Computed values

formula	symmetry	case	method	ionization potential [eV]
Si2Te	-	sheet	TASK	4.0
AcOH	F-43m	(110) surface plane, 10.3 Å thick	TM	4.1
ZrHf2SiC4	P3m1	(11-20) surface plane, 5.2 Å thick	DFT (r2SCAN)	3.7
SnSr2S3	C2/c	(001) surface plane, 15.9 Å thick	r2SCAN+rVV10	3.7
CsPdBr3	C2/c	(110) surface, 6.3 Å film	hybrid DFT (HSE06)	6.0
CdAt2	P-3m1	sheet, 2 layers	DFT-PBEsol	5.8
SnTi2Hf2S10	C2/m	sheet, 2 monolayers	HSE12s	7.0
β-Ca3N2	-	(10-10) surface plane, 3.5 Å thick	hybrid DFT (HSE06)	2.6
HgZn4Te5	Imm2	(100) surface, 8.7 Å film	DFT-PBEsol	5.1
Ag2ClBr	I-42d	(110) surface plane, 10.6 Å thick	DFT (r2SCAN)	6.6
H2P2ZrO6	-	sheet	DFT (LDA)	6.8
IrNaS2	P-3m1	(10-10) surface plane, 15.7 Å thick	hybrid DFT (HSE06)	5.1
Ba2SrFeO6	I4/m	(100) surface, 5.9 Å film	DFT (r2SCAN)	4.0
MnTlSbI6	P312	(11-20) surface plane, 3.8 Å thick	hybrid DFT (HSE06)	6.4
ScSbO4	P21/c	(001) surface, 10.5 Å film	DFT (r2SCAN)	7.1
Hf3N4	C2/m	(001) surface plane, 5.4 Å thick	DFT-PBEsol	5.0